DFT results

## TiPdCoGa in F-43m
HSE12s results
net moment: 0.5 μB per atom

## KIrF6 in R-3m
WC results
net moment: 0.2 μB per atom

## BaNiZnCl6 in P312
DFT-HSE06 results
net moment: 0.2 μB per atom

## CoPt8 in I4/mmm
vdW-DF2 results
net moment: 0.4 μB per atom